First-principles data

SnGe2S3Se3 in P31m, no. 157, ultrathin sheet, 2-layer-thick film | HSE06@PBE | calculated band gap 0.84 eV
CuSnO2 in P4mm, no. 99 | vdW-DF2 (remark: doubtful: it includes the strain energy of another functional's geometry) | energy of formation -0.96 eV/atom
HfW3O8 in Pmmm | DFT (PBEsol) | volume 11.4 Å³/atom
Hf2Ta3C5(110) surface in I4/mmm, no. 139, 9.1 Å thick layer | r²SCAN+rVV10 (remark: doubtful: it includes the strain energy of another functional's geometry) | surface energy 1.92 J/m2
VOBr in Pmmn, no. 59, ultrathin sheet, layer number N = 1 | DFT (LDA) | work function 5.04 eV
Mg2CdZnO4 in Cm, no. 8, In atom occupying a Cd lattice site (site 2 of 2), 1 out of 4 | revPBE (remark: doubtful: it includes the strain energy of another functional's geometry) | substitution energy 0.21 eV
Sn4S7Se in P1, no. 1, neutral S vacancy (site 3 of 7), 24-atom host supercell, chemical potentials taken from the elemental phases | DFT (LDA) | defect formation energy 1.82 eV
PdAs2 in Pa-3, (001) surface, 12.2 Å film | DFT (r2SCAN) | work function 5.15 eV